Computed values

1. GeBiSb₃Se₇ [P3m1, #156], neutral Se antisite on the Sb site (Se_Sb) (site 3 of 3), 36-atom simulation cell: rVV10 (remark: doubtful: the moment doesn't fit the electron count, so bands are partly filled on this k-mesh) net spin moment of the cell 0.538 μB, largest spin moment on one atom 0.052 μB
2. Al₅GaN₆ [P31m, #157], Pb on the Al site (Pb_Al) (site 1 of 2), 1 out of 15: PBE net spin moment of the cell 0.925 μB, largest spin moment on one atom 0.159 μB